Calculated properties

* F-doped amorphous In-Ga-O (one F_O, In:Ga = 1:2), at an O site with original Ga–O bonds of 1.89 and 2.10 Å and In–O bonds of 2.21 and 2.24 Å: HISS (remark: a learned potential made the glass; not checked against measurements; one site in one model) O vacancy filling energy relative to ½F2 (q = 0 empty, q = +1 filled, EF at the CBM, negative if exothermic) -4.80 eV, O vacancy filling energy relative to ½F2 (q = +2 empty, q = +1 filled, EF at the CBM, negative if exothermic) -5.14 eV
* non-crystalline SiOₓ of composition x = 1.5 (Si44O66 cell), one H2 molecule: r2SCAN+rVV10 (remark: not checked against measurements; the glass is a bond-switching model) median of ETS − E_gas for permeation over 5 cells (TS: highest point of the easiest path through the glass, gas: free-gas reference state) 0.30 eV, permeation barrier height ΔE‡ + ΔZPE (highest point of the easiest path through the glass minus the free gas, median of 5 cells) 0.41 eV, energy barrier for diffusion along the easiest path through the glass (highest point minus lowest-energy site, median of 5 supercells) 0.44 eV, zero-point-corrected migration barrier (maximum along the most favorable pathway through the glass, referenced to the deepest site, median of 5 simulation cells) 0.49 eV
* CdHf (space group P4/nmm), DFT-r2SCAN optimised crystal structure: r2SCAN + spin-orbit coupling + Boltzmann transport with a constant mean free path (remark: the same calculation in r2SCAN missed its lab check; a component's sign depends on the scattering that is assumed) ordinary RH at 295 K (H ∥ a, low-field limit, negative if electron-like) 5.73 ×10⁻¹⁰ m³/C, initial slope dρ_H/dB of the ordinary Hall resistivity at 295 K for B ∥ c (negative if electron-like) -1.52 ×10⁻¹⁰ m³/C, ordinary ⟨RH⟩ (295 K, B → 0, orientation average) 3.31 ×10⁻¹⁰ m³/C
* amorphous indium gallium zinc oxide with an atomic ratio of In:Ga:Zn = 4:1:1, O atom (neighbours In at 2.06 Å (which has 5 O), In at 2.08 Å (6 O), In at 2.12 Å (6 O); 2.97 Å from the defect) at an O vacancy holding one H (charge -1; as H on metal; the missing O was bonded to 3 In and 1 Zn; nearest metals Zn at 1.6 Å, In at 2.1 Å, In at 2.2 Å, In at 3.6 Å and In at 3.7 Å): LAK on r2SCAN geometries (remark: such values missed their lab check; a learned potential made the glass; it may ionize in a larger cell; metals trap two of the electrons, and in HSE06 such forms are almost never as stable as charge +1; includes a lasting rearrangement of the glass) oxygen-17 quadrupolar coupling C_Q 3.47 MHz, quadrupole asymmetry parameter η 0.85
* Cd-doped tetragonal (P42/nmc) Hf0.5Zr0.5O2 with Cd on 6.25% of cation sites and compensating vacancies on 3.12% of O sites, fully relaxed Hf15Zr15Cd2O62 supercell, one special quasi-random structure: r2SCAN (remark: not checked against measurements; the tetragonal cell is distorted, and is tetragonal only on average) average high-frequency dielectric constant ε∞ 4.84
* InGaZnO4 (amorphous, low density, 4.75 g/cm³), O atom (bonded to 2 In and 2 Zn; 3.89 Å from the defect) at interstitial H (charge -1; as a hydroxyl; nearest metals Zn at 2.5 Å, In at 2.6 Å, Zn at 2.6 Å, In at 3.0 Å and Zn at 3.0 Å): HSE06 on r2SCAN geometries (remark: such values missed their lab check; a learned potential made the glass; it may ionize in a larger cell; metals trap two of the electrons, and in HSE06 such forms are almost never as stable as charge +1) oxygen-17 quadrupolar coupling C_Q -2.26 MHz
* the reaction CH3NH* → CH2NH* + H* on Ir(111): RPBE//rev-vdW-DF2 activation energy from the adsorbed reactant 0.71 eV
* (0001) surface of β-Si3N4 with NH2 and NH coverages of 6.0 and 6.0 nm⁻², F atom (in F5H5HfN3W; bonded to W and Hf) of the adsorbed product of the step Hf-N-H* + WF6 → Hf-N-WF5* + HF (earlier: HfCl4 binds at N-H and loses Cl as HCl, then NH3 replaces the grafted group's Cl with NH2, releasing HCl (three times)), surface coverage 0.67 nm⁻²: HSE06 ΔSCF on r2SCAN+rVV10 geometries (remark: its lab check passed, but had no case like this; the product may have lower forms) F 1s core-electron binding energy (CEBE) from the adsorbate-free substrate's vacuum level on a scale anchored to one measured line 688.79 eV
* a Si dangling bond (backed by three O) near the interface of SiO2 on Si0.75Ge0.25(001) strained to Si, 3.6 Å into the amorphous SiO2 from interface 2, total charge 0, reaction: Si-H + HCl → Si-Cl + H2: HSE06 (remark: one path at one site in one model; not checked against measurements) forward reaction barrier 1.66 eV, reverse barrier 2.06 eV, energy change of the reaction (products minus reactants) -0.39 eV
* rs-AlN with 4.17 cation% Mg and 2.08 cation% Ta, fully relaxed Al45Mg2TaN48 supercell, one special quasi-random structure: r2SCAN+rVV10 (remark: this method missed its lab check) relative energy (wurtzite phase = 0) 265.7 meV per formula unit
* Si–Si bond-breaking reaction between OH⁻ and Si(GeH3)(SiH3)(OH)-SiH3, a cluster model for SiGe, in water, 3 additional explicit water molecules, 1 M etchant, associative mechanism: ωB97M-V/C-PCM//B3LYP-D4 (remark: this method missed its lab check; the change with temperature is unreliable) common logarithm of the transition-state theory (TST) rate per bond per second in 1 molar etchant at 80 °C 5.5
* oxygen vacancy in TiN(001)/amorphous SiO2/TiN(001) capacitor stack with 1.7 nm⁻² of additional oxygen, d = 1.9 Å from the electrode's outermost plane, interface 2, 1 Si + 1 Ti coordination, 8.6×10¹³ cm^-2: r2SCAN (remark: one site in one model) change in the electrode's Bader electron count caused by the defect 0.16, distance between the closest Si and Ti atoms across the vacancy 2.78 Å